Calculated properties

I4/mmm Pt2Si(112) with 8.1 O atoms per nm², deposited at random and annealed, mean of 2 samples, 137 Å² surface cell
functional: PBEsol + Boltzmann transport
remark: the same calculation in r2SCAN missed its lab check on pure metals
diffuseness 1 - p of electron scattering (share of drift momentum lost, 0 if specular): 0.932
added resistivity times thickness per surface of a thick film (averaged over current directions): 28.13 μΩ cm nm
added resistivity times thickness per surface of a thick film (current along [11-1]): 24.24 μΩ cm nm
added resistivity times thickness per surface of a thick film (current along [1-10]): 31.99 μΩ cm nm